At the r2SCAN meta-GGA level, P-4m2 Si<sub>3</sub>Ge with 3.8×10²⁰ Pb atoms/cm³ occupying 1.04% of the Si positions (ordered alloy, periodic array of neutral dopants, site beside 2 Si and 2 Ge, at the undoped r2SCAN lattice, a competing form, moved to the site beside 4 Si, site symmetry -42m) (remark: not checked against measurements) shows an energy relative to the preferred form with site symmetry mm2 of 0.12 eV, a mean nearest-neighbor distance of Pb of 2.572 Å and a displacement of Pb from the lattice site of 0.00 Å.